| Formula | Space group | Theory | Remark | Average DOS within approximately ±0.2 eV of the Fermi level [states/eV per atom] | Near-EF spin polarization [%] | Largest atomic spin magnetic moment [μ_B] | experimental value |
|---|---|---|---|---|---|---|---|
| Mn4N | Pm-3m | revTPSS | doubtful | 0.877 | 59.31 | 3.405 | ordered moment = 0.9 μB (perovskite type, for Mn, Mn(f) site, antiparallel to Mn(e)) |